Computed values

Compound & Space group & Case & Method & Result \\
\hline
La3Pd3Al(170) & Cmcm, No. 63 & - & r²SCAN & E_surf 1.04 J/m2 \\
Cu2Au5In & I4/mmm, No. 139 & - & r²SCAN & bulk modulus B_0 142 GPa \\
Ba3Ir(CN)3 & P63/m, No. 176 & - & HSE & calculated bandgap energy 1.14 eV \\
Sc16RuMo7O48 & Fmmm & (010) surface & r²SCAN & E_surf 0.88 J/m2 \\
NiVTe2 & P-3m1, No. 164 & - & r²SCAN & E_f -0.31 eV/atom \\
AuZn7Ge8As12P4 & P1 & - & r²SCAN & density ρ 5.34 g/cm3; E_compound − E_competing phases 30 meV per atom; cohesion energy 3.10 eV/atom; density of states at the Fermi energy 0.16 per eV per atom \\
CdGeO3 ilmenite & R-3, No. 148 & - & r2SCAN+U & minimum swap energy ΔE_swap over pairs of unlike atoms 3.05 eV \\
CsMn(SCN)3 & P21/c, No. 14 & - & r2SCAN+rVV10 & largest local moment 4.07 Bohr magnetons; magnetization 0.00 T; E(lowest non-FM order) − E(FM) -23 meV per magnetic atom \\